We ran r2SCAN meta-GGA on MgNiAsH in P-6m2 and found that its magnetic moment is 0.00 μB/atom.
We ran r2SCAN meta-GGA on Cu₂S₂Sr in #139 and found that its magnetic moment is 0.00 μB/atom.
When F₂O₃Si₂ in #9 is calculated with r²SCAN+rVV10, the magnetic moment is 0.00 μB/atom.
When HLi₂ in #164 is calculated with rev-vdW-DF2, the magnetic moment is 0.00 μB/atom.
When magnesium imide in #129 is calculated with r2SCAN meta-GGA, the magnetic moment is 0.00 μB/atom.
When Cu₂S₂Sn in #164 is calculated with r2SCAN meta-GGA, the magnetic moment is 0.00 μB/atom.
We ran r2SCAN meta-GGA on CaCo₂Si₂ in #139 and found that its magnetic moment is 0.00 μB/atom.
When Cl₆CuTa in #146 is calculated with r2SCAN meta-GGA, the magnetic moment is 0.00 μB/atom.
When Li2ZnMo2N4 in P63mc is calculated with DFT (PBEsol), the magnetic moment is 0.00 μB/atom.
We ran r2SCAN meta-GGA on Fe₂Ge in #57 and found that its magnetic moment is 1.37 μB/atom.
When Ca2PdH4 in I4mm is calculated with r2SCAN meta-GGA, the magnetic moment is 0.00 μB/atom.
We ran DFT (PBE) on Cu₄NaS₃ in #63 and found that its magnetic moment is 0.00 μB/atom.
When CuLi₂Sn in #216 is calculated with r2SCAN meta-GGA, the magnetic moment is 0.00 μB/atom.
When alpha-plumbic oxide in #60 is calculated with HSE06 hybrid DFT, the magnetic moment is 0.00 μB/atom.
When NaCaP in Pmc21 is calculated with DFT (PBEsol), the magnetic moment is 0.00 μB/atom.
When CoH₄NaSr in #119 is calculated with r2SCAN meta-GGA, the magnetic moment is 0.00 μB/atom.